optB88-vdW//rev-vdW-DF2 run on the reaction N(CH3)2* → CH3NCH2* + H* on Si-terminated MnP-type RhSi(011) (axes b < a < c) precovered with 12.6 Si per nm², 1.58 nm² cell (remark: not checked against measurements; the surface itself rearranges; the search may have missed a lower arrangement of the layer) finished: surface reaction energy ΔE, each adsorbate in its own cell = -0.29 eV
r2SCAN+rVV10//rev-vdW-DF2 run on reaction Si2H6* → 2 SiH3* on Si-terminated tetragonal WSi2(112) precovered with 14.5 Si per nm², 1.24 nm² of surface per periodic cell (remark: not checked against measurements; the surface itself rearranges; the layer rearranges into a lower form than its reference; an adsorbed state may be short-lived; the search may have missed a lower arrangement of the layer) finished: surface reaction energy ΔE, each adsorbate in its own cell = -1.69 eV
rev-vdW-DF2 run on the reaction Rh(cod)(Cp)* → Rh(cyclo[CCH2CH2CHCHCH2CH2CH])(Cp)* + H* on Rh(100), cod: 1,5-cyclooctadiene (remark: this method puts whole depositions too far uphill; an adsorbate's ring lies on the surface, and has nearly left its metal) finished: surface reaction energy ΔE, each adsorbate in its own cell = -2.06 eV
RPBE//rev-vdW-DF2 run on the reaction Cu(hfac)(vtms)* + H* → Cu(vtms)* + Hhfac* on Al/Cu-terminated θ-CuAl2(101), Hhfac: hexafluoroacetylacetone (enol), hfac: hexafluoroacetylacetonate, vtms: vinyltrimethylsilane, SiC5H12 (remark: this method puts whole depositions too far uphill) finished: surface reaction energy ΔE, each adsorbate in its own cell = -0.13 eV
optB88-vdW//rev-vdW-DF2 run on reaction Ni(CH3NC(CH3)NCH2)(Me-amd)* → Ni(Me-amd)* + CH3NC(CH3)NCH2* on Al-terminated NiAl(100), Me-amd: N,N'-dimethylacetamidinate (remark: this method puts whole depositions too far uphill) finished: surface reaction energy ΔE, each adsorbate in its own cell = -0.58 eV
rev-vdW-DF2 run on the reaction CoCl2* → CoCl* + Cl* on Co/Si-terminated CoSi(100) precovered with 6.8 CH3 per nm², 1.17 nm² cell (remark: this method puts whole depositions too far uphill; the layer rearranges into a higher form than its reference, and a lower one may exist) finished: surface reaction energy ΔE, each adsorbate in its own cell = -0.21 eV
PBE0-D3(BJ) on r2SCAN+rVV10 geometries run on Y₂Si₂O₇ (amorphous), reaction Si-O + NH3 → Si-NH2 + H-O of one molecule with one Si-O bond, at one 1.61 Å bond of the attacked SiO4 unit, selected for low transition-state energy, the leaving O bound to 1 Si and 2 Y at 88° and 141° from the bond (remark: the same calculation in r2SCAN+rVV10 missed its lab check on reaction energies; a learned potential made the glass; other bonds change too; the search is unsure in glasses with a metal; the attacked bond doesn't fully break) finished: ΔE_rxn (vs. free molecule + empty glass, negative = favourable) = 0.00 eV
rev-vdW-DF2 run on reaction AlH2(Me-amd)* → AlH(Me-amd)* + H* on Al-terminated Ni2Al3(10-11), Me-amd: N,N'-dimethylacetamidinate (remark: this method puts whole depositions too far uphill) finished: surface reaction energy ΔE, each adsorbate in its own cell = 0.00 eV
optB88-vdW//rev-vdW-DF2 run on the reaction Al(CH3)3* → Al(CH3)2* + CH3* on Al-terminated Al3Ta(110) precovered with 17.2 Al per nm², 1.4 nm² cell (remark: this method puts whole depositions too far uphill; the surface itself rearranges) finished: surface reaction energy ΔE, each adsorbate in its own cell = -0.05 eV
RPBE//rev-vdW-DF2 run on reaction IrCp(CO)2* + O* → IrCp(CO)* + CO2* on Ir(100) (remark: this method puts whole depositions too far uphill; an adsorbate's ring lies on the surface, and has nearly left its metal) finished: surface reaction energy ΔE, each adsorbate in its own cell = 0.62 eV
r2SCAN+rVV10//rev-vdW-DF2 run on SiH₃CH₃* → SiH₂CH₃* + H* on the Si-terminated (101̄1) surface of hexagonal MoSi₂ (remark: not checked against measurements) finished: surface reaction energy ΔE, each adsorbate in its own cell = -1.26 eV
r2SCAN+rVV10 run on fluorinated alpha-Al₂O₃(0001), 10.2 F/nm², ligand transfer F* + TiCl4 → Cl* + TiFCl3, which hands Cl to a top Al atom (originally bonded to 2 O and 2 F; already with 2 Cl in place of as many F), simulation cell with a 1.37 nm² cross-section parallel to the surface (remark: not checked against measurements; the ligand ends on another atom; the starting surface has a lower form) finished: ΔE (separated reactants → separated products) = -0.01 eV